Simulation summary

We ran CCSD(T)//ωB97X-D3(BJ) on the gas-phase dissociation ScCl2(OtBu) → ScCl2 + OtBu (remark: not checked against measurements) and found that its dissociation energy at 0 K is 5.69 eV.

We ran r²SCAN+rVV10 on C2H4 adsorbed on bare Cu2O(111) (coverage 0.81 per nm², intact) and found that its binding energy to the surface (negative if bound) is -1.45 eV.

We ran transition-state theory with Eckart tunneling on ωB97M-V//ωB97X-D3(BJ) on the gas-phase ligand exchange Rh(Me-amd)(CO)2 + GeH4 → RhH(CO)2 + GeH3N(C(CH3)(NCH3))(CH3) (Me-amd: N,N'-dimethylacetamidinate) (remark: not checked against measurements) and found that its log₁₀ reaction probability per collision (100 °C, high-pressure limit) is -14.0, its log₁₀ reaction probability per collision (200 °C, high-pressure limit) is -11.2, its log₁₀ reaction probability per collision (300 °C, high-pressure limit) is -10.0 and its log₁₀ reaction probability per collision (400 °C, high-pressure limit) is -9.1.

When CF2 adsorbed on low-cristobalite SiO2(101) with a surface Cl density of 4.9 nm⁻² (coverage 0.61 per nm², intact) is calculated with r²SCAN+rVV10 (remark: at best metastable, as a reacted form is lower in r2SCAN+rVV10), the adsorbate charge state from Bader charge analysis (net charge, electron gain negative) is -0.01 e and the adsorption-induced vacuum level shift is -0.08 eV.

We ran rev-vdW-DF2 on an ordered monolayer of the alcohol C12H26O (R-OH → RO* + H*, R = dodecyl, H* on a surface anion) on bare monoclinic ZrO2(001) (3.73 molecules per nm², 1 per cell) (remark: not checked against measurements; the surface may rebuild to a lower form) and found that its reaction energy per molecule relative to the uncoated surface and gas-phase molecules (negative = favorable) is -2.86 eV and its areal reaction energy ΔE/A (uncoated surface and gas as reference, ΔE < 0 favorable) is -10.7 eV/nm².

When a Zn atom (neighbours O at 1.91, 1.95 and 1.99 Å; H at 1.64 Å; nearest metal Zn at 2.62 Å; 1.64 Å from the defect) at interstitial H (charge -1; as H on metal; nearest metals Zn at 1.6 Å, Zn at 1.7 Å, In at 3.3 Å, Zn at 3.5 Å and In at 3.6 Å) in amorphous In-Zn oxide (In:Zn = 1:1) is calculated with r²SCAN (remark: not checked against measurements; a learned potential made the glass; usually not the lowest form at this charge; without the cell's charged background, about 0.2 eV higher per unit of positive charge; with the core hole its sign may differ), the Zn 1s binding energy shift in the initial-state approximation, relative to the Zn mean in the pristine film is -0.04 eV and the initial-state ΔBE(Zn 1s) vs. the same atom without the defect is 0.26 eV.

We ran LAK on r²SCAN geometries on a Ga atom (bonded to 4 O; 3.77 Å from the defect) at an O vacancy (charge +2; the missing O was bonded to 2 Ga and 1 Zn; nearest metals Ga at 2.0 Å, Ga at 2.3 Å, Zn at 2.5 Å, Ga at 3.1 Å and Ga at 3.4 Å) in amorphous Ga-Zn mixed oxide with a molar Ga-to-Zn ratio of 2:1 (remark: such values missed their lab check; a learned potential made the glass; includes a lasting rearrangement of the glass; the sign means little, as η is near 1) and found that its ⁷¹Ga QCC (C_Q) is 20.4 MHz.

When the elementary step Ti(N(CH3)2)4(ads) → Ti(N(CH3)2)3(ads) + N(CH3)2(ads) on the Si/Ti termination of Ti5Si3(0001) is calculated with RPBE//rev-vdW-DF2 (remark: the program warned about an electronic state), the transition-state energy relative to the adsorbed reactant is 0.97 eV and the E_TS relative to the gas-phase reactant is 0.46 eV.

We ran ωB97M-V/SMD//B3LYP-D4 on the first transition state in the aqueous cleavage of the Zr-O bond of Zr(OH)3-OZr(OH)3 (a cluster model of ZrO2) by HO2⁻ (keeping its O-O bond) (3 further explicit waters, etchant at 1 mol/L, a path on which the metal first binds the new group; at this point: Zr-O forms) and found that its Zr-O Wiberg bond order (bond to the leaving group) is 0.51, its IAO partial charge of the central Zr is 1.75 e, its IAO atomic charge on the departing O atom is -0.82 e and its forming-bond Zr–O Wiberg index is 0.07.

When an interstitial Ni in phosphosilicate glass, one P to every eight Si (charge -1, mean over cells' lowest sites) is calculated with r²SCAN (remark: the glass is a bond-switching model), the Bader charge on the Ni atom is 0.51 e and the M_tot is 1 Bohr magnetons.

When Sn(i) diffusion in cubic Mo3Si (Pm-3n) is calculated with r²SCAN (remark: not checked against measurements), the 3D migration barrier is 3.32 eV, the solution energy at the highest saddle point, relative to bulk Sn is 10.92 eV, the E_int − E_min, with E_int for the true interstitial and E_min for the lowest-energy form, on a host site is 2.07 eV and the interstitial migration energy E_m along a path that never takes a substitutional site is 1.25 eV.

We ran HISS on a Si dangling bond (backed by three C) with Sb in place of the Si near the interface of nitrided SiO2 on the polar faces of 4H-SiC (0.7 Å into the 4H-SiC from interface 1, the Si face, (0001), of 4H-SiC against nitrided SiO2) (remark: one site in one model; not checked against measurements) and found that its passivation reaction energy (negative if exothermic) exchanging atoms with rhombohedral Sb and Si (Fermi level at mid-gap of 4H-SiC) is 0.48 eV.

We ran rev-vdW-DF2 on an ordered monolayer of the amine C4H11N (R-NH2 → RNH2*, R = butyl) on pristine (110) face of RuAl (3.19 molecules per nm², 2 per cell) (remark: r2SCAN+rVV10's magnetism here may be an artefact) and found that its number of gauche defects in the chains is 0 per cell, its ⟨N_bonds⟩ (molecule–surface) is 1 per molecule and its average N–Ru bond length (molecule–surface) is 2.25 Å.

When an In atom (bonded to 6 O at 2.12 to 2.59 Å) in amorphous In-Zn mixed oxide with a molar In-to-Zn ratio of 5:1 (defect-free, quenched sample 5) is calculated with LAK on r²SCAN geometries (remark: such values missed their lab check, which had only other elements; a learned potential made the glass), the QCC C_Q for In-115 is 148 MHz.

When a substitutional copper dopant in diamond-cubic Ge (at the measured lattice, charge -2, spin 1/2, about Cs symmetry, nucleus: Cu with 4 Ge at 2.30 to 2.35 Å, part of the defect, 2.35 Å from the atom with the most spin) is calculated with HSE06 (remark: not checked against measurements; probably depends on the cell's size; sensitive to the k-mesh), the nuclear quadrupole coupling constant e²qQ/h of ⁶³Cu is -36.5 MHz and the EFG asymmetry parameter η is 0.06.

When migration of the Rh(N)–V(N) pair in tetragonal TiAlN2 (I41/amd) (an ordered alloy) is calculated with r²SCAN, the q_Bader(Rh) at the transition state is -1.86 e, the magnetic moment of Rh at the transition state is 0 Bohr magnetons, the defect relaxation volume in the saddle-point configuration is 21.0 Å^3, the nearest rhodium-nitrogen distance at the transition state is 2.07 Å, the nearest rhodium-titanium distance at the transition state is 2.21 Å and the nearest rhodium-aluminum distance at the transition state is 2.21 Å.

We ran BEEF-vdW on rev-vdW-DF2 geometries on an ordered monolayer of the sulfonic acid C6H6O3S (R-SO3H → RSO3* + ½ H2, R = phenyl) on unmodified gold (111) (4.58 molecules per nm², 2 per cell) (remark: not checked against measurements; without the herringbone reconstruction) and found that its reaction energy per molecule relative to the uncoated surface and gas-phase molecules (negative = favorable) is -0.08 eV and its surface work function prior to functionalisation is 5.38 eV.

When a surface Cu atom (bonded to 8 Cu, and to N of the adsorbate; 0.2 Å above the adsorbate-free surface's top heavy atom; one of 3 alike) beside reacted Sn(NMe2)4 (split into C6H18N3Sn (on Cu) and C2H6N (on Cu)) on Cu(100) (clean surface) (coverage 0.99 per nm²) is calculated with PBEsol ΔSCF on r²SCAN+rVV10 geometries (remark: its lab check passed, but had no case like this; other products may be lower), the E_B(Cu 2p3/2) (E_F = 0, calibrated to one experimental line) is 932.42 eV and the E_B(Cu 2p3/2) − E_B(substrate Cu 2p3/2) is -0.39 eV.

We ran r²SCAN+rVV10 on Sr-doped polar orthorhombic Hf0.5Zr0.5O2 (Pca2₁) with Sr on 3.12% of cation sites and charge-compensating vacancies on 1.56% of O sites ((111) film at +2% biaxial strain, one quasi-random Zr16Hf15SrO63 cell, uniform polarization reversal through the tetragonal structure) (remark: this method missed its lab check; the tetragonal structure is no minimum here, so the path may pass by others; real films switch at far lower fields) and found that its homogeneous-switching coercive field from the path's steepest slope, forward is 8.9 MV/cm and its intrinsic E_c from the steepest slope of the path (backward) is 4.1 MV/cm.

We ran PBEsol on HSE06 geometries on a vacancy of O in ZrSiO4 (I41/amd) (charge +1, spin 1/2, about Cs symmetry, nucleus: O with 1 Si at 1.66 Å and 2 Zr at 2.16 to 2.27 Å, 3.92 Å from the atom with the most spin) (remark: this charge is never the stable one; the sign means little, as η is near 1) and found that its e²qQ/h for ¹⁷O is 3.28 MHz.

When N_O defect near the interface between amorphous SiO2 and the amorphous InGaZnO4 beneath it (0.3 Å into the amorphous SiO2 from interface 1, at a site bonded to 1 In + 1 Si + 1 Zn) is calculated with HISS (remark: one site in one model; a metastable level in HSE06; a nearby site is lower; a lower state of another sort isn't counted; includes a wider rearrangement of the stack; not converged with the cell's size; an unsure charge correction; its depth differs with its charge; the same calculation in HSE06 missed its lab check), the thermodynamic charge-state transition energy (+5/+4) measured from the valence band top of amorphous InGaZnO4 is 2.64 eV and the thermodynamic charge-state transition energy (+4/+3) measured from the valence band top of amorphous InGaZnO4 is 1.90 eV.

We ran r²SCAN+rVV10 on dicobalt hexacarbonyl tert-butylacetylene adsorbed on bare rutile SnO2(110) (coverage 0.78 per nm², intact) and found that its surface preparation energy (distortion to the adsorption geometry) is 0.09 eV, its E(adsorbate in adsorbed geometry) − E(relaxed free adsorbate) is 0.10 eV, its interaction energy (E_int) of the distorted fragments, adsorbate and surface is -1.74 eV and its non-local van der Waals contribution to the adsorption energy is -0.71 eV.

We ran PBEsol on a 5-atom Mg cluster on monolayer 1T-PtSe2 (unreacted with the surface) (remark: the same calculation in r2SCAN+rVV10 missed its lab check; rests on an intact structure that is metastable against reacting with the surface; the flat form isn't level) and found that its E_upright/heaped − E_flat is 0.15 eV.

When one Xe atom in glassy TiSi2O6 (at one cell's bottleneck, in a ring of 4 Ti, 4 Si and 8 O atoms, centred 1.49 Å from the nearest atom of the undisturbed glass, closest contact Xe to O 2.76 Å) is calculated with rev-vdW-DF2 on r²SCAN+rVV10 geometries (remark: not checked against measurements; a learned potential made the glass; bonds of the glass change), the energy barrier for permeation from the gas phase to the highest saddle point on the most favourable path through the glass is 2.97 eV.